1. CeIrIn5 (P4/mmm), Mn substituting for Ir, 1 in 4: TM density of states within about 0.4 eV of the Fermi level 0.857 states/eV per atom, spin polarisation near the Fermi level 34.16 %, largest spin moment on one atom 2.828 μB
2. tetragonal Ba2Au3Zn4Ge (P-4m2, #115), substitutional Ag impurity at the Au site (AgAu) (5-fold site), 16.7% Ag: DFT (LDA) density of states within about 0.4 eV of the Fermi level 0.471 states/eV per atom
3. tetragonal TiAu (P4/mmm, #123), substitutional Ta impurity at the Ti site (TaTi), 1 in 16: DFT (PBEsol) density of states within about 0.4 eV of the Fermi level 1.149 states/eV per atom
4. hexagonal Ti6TaAlC4 (P-6m2, #187), neutral interstitial H (H_i), 48-atom cell: SG4 density of states within about 0.4 eV of the Fermi level 0.468 states/eV per atom
5. trigonal HfTa3V8 (P3m1, #156), neutral vanadium-on-Ta antisite defect (next to 1 Hf, 3 Ta and 12 V), 36-atom cell: hybrid DFT (HSE06) density of states within about 0.4 eV of the Fermi level 1.009 states/eV per atom
6. tetragonal ZrMnFeP2 (I-4m2, #119), substitutional Ti impurity at the Zr site (TiZr), 1 in 5: DFT (r2SCAN) density of states within about 0.4 eV of the Fermi level 0.563 states/eV per atom
7. tetragonal BaIn2Sb (P4mm, #99), neutral Sb-on-In antisite defect (SbIn), 32-atom cell: r2SCAN+D4 density of states within about 0.4 eV of the Fermi level 0.303 states/eV per atom
8. hexagonal WAl5 (P6322, #182), substitutional Co impurity at the W site (CoW), 25% Co: r2SCAN+rVV10 density of states within about 0.4 eV of the Fermi level 0.309 states/eV per atom
9. A15 Ti3Ir (Pm-3n): DFT (PBEsol) density of states within about 0.4 eV of the Fermi level 1.295 states/eV per atom
10. orthorhombic Hf2ScPdCu2Zn3 (Amm2, #38): WC density of states within about 0.4 eV of the Fermi level 0.732 states/eV per atom
11. hexagonal Ti2AlN (P63/mmc, #194), substitutional P impurity at the N site (PN), 1 in 8: DFT (r2SCAN) density of states within about 0.4 eV of the Fermi level 0.434 states/eV per atom
12. trigonal Ru2Cu7Al3 (P3m1, #156), substitutional Zn impurity at the Cu site (ZnCu) (next to 4 Al and 10 Cu), 3.57% Zn: hybrid DFT (HSE06) density of states within about 0.4 eV of the Fermi level 0.327 states/eV per atom
13. cubic MgHfPtPd (F-43m, #216), neutral Hf-on-Pt antisite defect (HfPt), 32-atom cell: revTPSS density of states within about 0.4 eV of the Fermi level 0.637 states/eV per atom
14. monoclinic Zr6C2NSe3 (C2/m, #12), substitutional I impurity at the Se site (ISe) (site 1 of 2), 1 in 9: hybrid DFT (HSE06) density of states within about 0.4 eV of the Fermi level 0.357 states/eV per atom
15. trigonal Ta4V2C3 (P3m1, #156), neutral interstitial Ta (Ta_i), 36-atom cell: DFT (r2SCAN) density of states within about 0.4 eV of the Fermi level 0.429 states/eV per atom
16. rhombohedral Ba2Pd6SiP (R-3m, #166), neutral Si-on-Pd antisite defect (SiPd), 30-atom cell: DFT (r2SCAN) density of states within about 0.4 eV of the Fermi level 0.350 states/eV per atom
17. TiCrP8 (C2): MS0 density of states within about 0.4 eV of the Fermi level 0.286 states/eV per atom, spin polarisation near the Fermi level -57.83 %, largest spin moment on one atom 1.659 μB
18. orthorhombic ordered Ru2Si0.5Ge0.5 (Pmn21, #31): DFT (PBEsol) density of states within about 0.4 eV of the Fermi level 0.827 states/eV per atom, energy of mixing from Ru2Si and Ru2Ge in the Pnma structure 6.837 meV/atom
19. orthorhombic MnAl6, substitutional Pt impurity at the Al site (PtAl) (site 2 of 3), 1 in 24: HISS density of states within about 0.4 eV of the Fermi level 0.179 states/eV per atom
20. monoclinic Ta2Nb2Cr6CoNi (P2/m, #10): DFT (PBEsol) density of states within about 0.4 eV of the Fermi level 1.254 states/eV per atom, energy of mixing from TaNbCr3Co and TaNbCr3Ni in the P2/m structure -1.006 meV/atom
21. rhombohedral Co3Ag3Cu2 (R3m, #160), substitutional Mn impurity at the Cu site (MnCu) (next to 6 Co and 6 Cu), 12.5% Mn: DFT (PBEsol) density of states within about 0.4 eV of the Fermi level 0.730 states/eV per atom, spin polarisation near the Fermi level -50.15 %, net spin moment of the cell 23.09 μB, largest spin moment on one atom 3.094 μB
22. Au2Cu13 (P-1), Pd substituting for Au, 1 in 4: HSE12 density of states within about 0.4 eV of the Fermi level 0.219 states/eV per atom
23. tetragonal Ta2Se (P4/nmm, #129), substitutional Rh impurity at the Ta site (RhTa) (14-fold site), 1 in 16: optB88-vdW density of states within about 0.4 eV of the Fermi level 0.645 states/eV per atom
24. cubic LaYOs4 (F-43m, #216), neutral Y vacancy (VY), 48-atom cell: MS-B86bl density of states within about 0.4 eV of the Fermi level 1.150 states/eV per atom
25. trigonal CaYNi2As2 (P-3m1, #164), neutral As vacancy (VAs), 24-atom cell: mTASK density of states within about 0.4 eV of the Fermi level 0.467 states/eV per atom
26. tetragonal ordered Hf0.5Ti0.5CoCuAl (P-4m2, #115), neutral Al vacancy (VAl) (8-fold site), 32-atom cell: DFT (r2SCAN) density of states within about 0.4 eV of the Fermi level 0.690 states/eV per atom
27. cubic Mn5Fe3Co4Si4 (P-43m, #215): DFT (PBEsol) (remark: doubtful) density of states within about 0.4 eV of the Fermi level 0.631 states/eV per atom, spin polarisation near the Fermi level 79.49 %, largest spin moment on one atom 2.534 μB, magnetocrystalline anisotropy (positive for an easy axis) 0.000 meV/atom, magnetocrystalline anisotropy per volume (positive for an easy axis) 0.000 MJ/m³, orbital moment of the most magnetic element 0.011 μB
28. tetragonal Nb2Ru (I4/mmm, #139), neutral Ru vacancy (VRu), 27-atom cell: SOGGA density of states within about 0.4 eV of the Fermi level 0.910 states/eV per atom
29. tetragonal Ba2MgAu4Si3 (P-4m2, #115), neutral Mg-on-Si antisite defect (MgSi) (4-fold site), 40-atom cell: DFT (r2SCAN) density of states within about 0.4 eV of the Fermi level 0.422 states/eV per atom
30. hexagonal FeCo3Ni3 (P63/m, #176), neutral Fe-on-Ni antisite defect (FeNi), 28-atom cell: DFT (r2SCAN) density of states within about 0.4 eV of the Fermi level 0.663 states/eV per atom, spin polarisation near the Fermi level -59.58 %, net spin moment of the cell 43.13 μB, largest spin moment on one atom 3.013 μB
31. hexagonal Sc3Ni2In4 (P-6, #174), substitutional Cd impurity at the In site (CdIn) (11-fold site), 1 in 12: r2SCAN+rVV10+SOC density of states within about 0.4 eV of the Fermi level 0.397 states/eV per atom
32. Mo4MnB2Si (Fmmm), neutral B interstitial, 32-atom cell: DFT (LDA) (remark: not the ground state) density of states within about 0.4 eV of the Fermi level 0.595 states/eV per atom, spin polarisation near the Fermi level 10.66 %, net spin moment of the cell 8.528 μB, largest spin moment on one atom 2.178 μB